According to WC, beta-lithium arsenate ((001) in-plane biaxial strain of +1%) has a calculated E<sub>gap</sub> of 4.08 eV.
According to GW (G0W0@PBE), In4Se3S in P3m1 has a calculated E<sub>gap</sub> of 1.05 eV.
At the HSE06@PBE level, zirconium(IV) nitride in I-43d shows a calculated E<sub>gap</sub> of 2.73 eV. In experiments on Zr3N4 (phase not stated), the band gap is 2.2 eV (approximate value).
At the LDA level, Cd2STe in P3m1 (+3% biaxial strain in the (0001) plane) (remark: doubtful: the gap is so narrow that the bands may be crossed or inverted) shows a calculated E<sub>gap</sub> of 0.02 eV.
According to HSE06, GeSb<sub>2</sub>S<sub>2</sub>Te<sub>2</sub> in R3m (remark: doubtful: the gap is so narrow that the bands may be crossed or inverted) has a calculated E<sub>gap</sub> of 0.06 eV.
At the HSE06@PBE level, GeBi<sub>3</sub>InTe<sub>7</sub> in P3m1 shows a calculated E<sub>gap</sub> of 0.47 eV.
At the PBE level, GeSi<sub>3</sub>O<sub>8</sub> in Pmm2 shows a calculated E<sub>gap</sub> of 3.67 eV.
According to PBEsol, FePdNiPt in P4/mmm ((001) in-plane biaxial strain of +1.2%) has a calculated E<sub>gap</sub> of 0.00 eV.
At the LDA (VWN) level, a 2D form of Y<sub>2</sub>Te<sub>2</sub>Se shows a calculated E<sub>gap</sub> of 0.73 eV.
At the PBE level, monoclinic Al4GaInN6 in No. 8 shows a calculated E<sub>gap</sub> of 2.41 eV.
According to r2SCAN, K<sub>2</sub>TaNbO<sub>6</sub> in Fm-3m (under 2.5 GPa) has a calculated E<sub>gap</sub> of 2.18 eV. When KTa0.5Nb0.5O3 (alloy) at ambient pressure is measured, the band gap is 3.6 eV.
According to WC, CsY2CAs in P4mm (-0.5% biaxial strain in the (001) plane) has a calculated E<sub>gap</sub> of 0.34 eV.
According to PBEsol, Cu2SSe in P3m1 (+2% biaxial strain in the (0001) plane) has a calculated E<sub>gap</sub> of 0.00 eV.
According to PBEsol, AlB<sub>3</sub>N<sub>2</sub>P<sub>2</sub> in R3m has a calculated E<sub>gap</sub> of 0.62 eV.
At the LDA level, GeSi<sub>5</sub>N<sub>8</sub> in I-4 ((001) in-plane biaxial strain of +1.6%) shows a calculated E<sub>gap</sub> of 3.48 eV.
At the HSEsol level, a 2D form of InGaSe<sub>2</sub> shows a calculated E<sub>gap</sub> of 2.26 eV.
According to HSE06, WOSe in P-6m2 (-1.5% strain applied along the [0001] axis) (remark: doubtful: the step to a band edge, which was taken from another method's bands, may not hold here) has a calculated E<sub>gap</sub> of 0.00 eV.
According to PW91, TaNbW<sub>2</sub> in F-43m (under 6 GPa) has a calculated E<sub>gap</sub> of 0.00 eV.
At the PBE level, Cd4SeTe3 in Cc shows a calculated E<sub>gap</sub> of 0.62 eV.
At the GW (G0W0@PBE) level, layered lithium niobite ((0001) in-plane biaxial strain of +0.5%) shows a calculated E<sub>gap</sub> of 2.33 eV.
According to r²SCANh, LuIn<sub>2</sub>GaO<sub>6</sub> in R3 has a calculated E<sub>gap</sub> of 3.29 eV.
At the HSE06@PBE level, In<sub>2</sub>AlSb<sub>3</sub> in I-4m2 ((001) in-plane biaxial strain of -0.5%) shows a calculated E<sub>gap</sub> of 0.78 eV.
At the PBEsol level, a 2D form of Pd<sub>5</sub>AlI<sub>2</sub> (uniaxially strained in-plane by -0.75%, normal to a shortest lattice vector) shows a calculated E<sub>gap</sub> of 0.00 eV.
At the LDA level, Cd<sub>5</sub>HgSe<sub>6</sub> in P-3m1 (under 1 GPa) shows a calculated E<sub>gap</sub> of 0.00 eV.
According to LDA, Ni<sub>2</sub>PAs in P-6m2 ((0001) in-plane biaxial strain of +1%) has a calculated E<sub>gap</sub> of 0.00 eV.
At the PBEsol level, NiAg<sub>3</sub>In<sub>8</sub> in C2 (under uniaxial strain of +1% in the [001] direction, other dimensions fixed) shows a calculated E<sub>gap</sub> of 0.00 eV.
At the PBEsol level, GaAl<sub>5</sub>N<sub>3</sub>P<sub>3</sub> in Cm ((001) in-plane biaxial strain of +1%) shows a calculated E<sub>gap</sub> of 0.38 eV.
At the TASK level, rock-salt lithium hydride (-2% strain applied along the [111] axis) shows a calculated E<sub>gap</sub> of 5.33 eV.
At the HSE06@PBE level, Sn<sub>2</sub>Ge<sub>2</sub>SeTe<sub>3</sub> in Cm (+0.8% strain applied along the [001] axis) shows a calculated E<sub>gap</sub> of 0.61 eV.
According to PBEsol, RhSn in P2<sub>1</sub>3 (+1% strain applied along the [110] axis) has a calculated E<sub>gap</sub> of 0.00 eV.
At the LDA level, Sn<sub>2</sub>OF<sub>2</sub> in C2/m (+1.6% biaxial (100) strain at constant perpendicular cell length) shows a calculated E<sub>gap</sub> of 2.52 eV.
According to PBE, NiCuAl<sub>3</sub> in P3m1 (+3.6% shear, axes [1-100] and [0001]) has a calculated E<sub>gap</sub> of 0.00 eV.